Simulation summary

Formula  Space group  Theory  Result
RbLi6NpO6  R-3m  r²SCAN  net magnetization 0.15 T
ordered Fe5Ga0.5Al2.5  I422  r²SCAN  net magnetization 1.37 T; Fermi-level spin polarization -34 %
Ni5In3  Cmmm  r²SCAN  net magnetization 0.024 T; Fermi-level spin polarization 8 %
TlTcF6  R-3m  r²SCAN  net magnetization 0.18 T